Q: What does PBEsol give for Ga1 In1 N1 Sb1 in Pmn2$_{1}$?
A: The volume per atom is 21 A^3/atom.